Within r²SCAN, BiSc(BO₃)₂ (R3̄) (temp. 300 K) is found to have a κL along a of 5.1 W m-1 K-1, a lattice thermal conductivity along the b axis of 5.1 W m-1 K-1 and a κ_lat (c axis) of 3.9 W m-1 K-1.
Within r2SCAN+rVV10, Ge₄Te₃Se (R3m) (temp. 300 K) is found to have a κph of 2.3 W m-1 K-1, a lattice thermal conductivity without isotope scattering of 2.4 W m-1 K-1, a lattice thermal conductivity at a grain size of 100 nm of 2.0 W m-1 K-1, a phonon thermal diffusivity Dph of 1.5 mm²/s, an isochoric volumetric heat capacity of 1.53 MJ/(m³ K) and a heat-capacity-weighted anharmonic phonon linewidth as a percentage of frequency of 2.0.
In₈SbAs₇ (F4̄3m) (temp. 600 K) was studied in r2SCAN+rVV10, where its κph equals 6.5 W m-1 K-1, its lattice thermal conductivity without isotope scattering equals 6.6 W m-1 K-1, its lattice thermal conductivity at a grain size of 100 nm equals 3.2 W m-1 K-1, its phonon thermal diffusivity Dph equals 4.6 mm²/s, its isochoric volumetric heat capacity equals 1.41 MJ/(m³ K) and its heat-capacity-weighted anharmonic phonon linewidth as a percentage of frequency equals 2.4.
Within r2SCAN+U+rVV10, CdCl2-type nickel chloride (temp. 600 K) is found to have a κL along a of 7.0 W m-1 K-1, a lattice thermal conductivity along the b axis of 7.0 W m-1 K-1 and a κ_lat (c axis) of 0.72 W m-1 K-1.
Within r2SCAN+rVV10, LaAgSe₂ (P2₁/c) (temp. 300 K) is found to have a κL along a of 0.69 W m-1 K-1, a lattice thermal conductivity along the b axis of 1.0 W m-1 K-1 and a κ_lat (c axis) of 0.94 W m-1 K-1.
Ba₃Mn₂S₆ (I4/mmm) (temp. 300 K) was studied in r2SCAN+rVV10 (remark: metallic, and in good metals electrons carry most of the heat; the lattice part leaves out scattering by electrons, so may be too high), where its κL along a equals 2.3 W m-1 K-1, its lattice thermal conductivity along the b axis equals 2.3 W m-1 K-1 and its κ_lat (c axis) equals 1.3 W m-1 K-1.
Within r²SCAN, Cu₃(AsO₄)₂ (copper(II) arsenate) (P1̄) (temp. 300 K) is found to have a κph of 6.9 W m-1 K-1, a lattice thermal conductivity without isotope scattering of 6.9 W m-1 K-1, a lattice thermal conductivity at a grain size of 100 nm of 4.7 W m-1 K-1, a phonon thermal diffusivity Dph of 2.7 mm²/s, an isochoric volumetric heat capacity of 2.58 MJ/(m³ K) and a heat-capacity-weighted anharmonic phonon linewidth as a percentage of frequency of 1.9.
La₅B₄N₉ (Pbcm) (temp. 300 K) was studied in r²SCAN, where its κph equals 2.0 W m-1 K-1, its lattice thermal conductivity without isotope scattering equals 2.0 W m-1 K-1, its lattice thermal conductivity at a grain size of 100 nm equals 1.6 W m-1 K-1, its phonon thermal diffusivity Dph equals 0.94 mm²/s, its isochoric volumetric heat capacity equals 2.08 MJ/(m³ K) and its heat-capacity-weighted anharmonic phonon linewidth as a percentage of frequency equals 2.2.